Pb$_{2}$Se$_{3}$S (space group Pm, monoclinic) was studied in PET-OMat-S (machine-learned potential) (remark: doubtful: the cell and its end members may not have kept one structure), where its energy of mixing from PbSe2 and PbS2 in the Pnnm structure equals 7.469 meV/atom.